compound  system  method  remark  result
H on O's site in a stack of amorphous ZrO2 between TiN(001) electrodes with 5.2 more O per nm²  1.9 Å from the electrode's outer plane at interface 1, at a site bonded to 1 Ti + 2 Zr, 8.6×10¹³ per cm²  PBEsol  one site in one model  number of Bader electrons that the electrode gains from the defect 0.36; Bader charge of the H atom -0.57 e
interstitial Cl atom in a stack of amorphous HfO2 and amorphous SiO2 contacted on both sides by TiN(001) electrodes, with 1.7 additional O atoms per square nanometre  2.3 Å from the electrode's outer plane at interface 1 (with the amorphous HfO2), 8.6×10¹³ per cm²  HSE06  one site in one model; the defect moves or rebonds away from this site  number of Bader electrons that the electrode gains from the defect -0.51; Bader charge of the Cl atom -0.73 e
F substituting for O in a Ti3AlC(001)/monoclinic HfO2(001)/Ti3AlC(001) stack  interface 1, m-HfO2 side, 5.4 Å from the electrode's surface plane, site bonded to 3 Hf, 7.5×10¹³ /cm²  HSE06  one site in one model; run without spin  number of Bader electrons that the electrode gains from the defect -0.34; length of the F atom's shortest bond, to Hf 2.230 Å; Bader charge of the F atom -0.85 e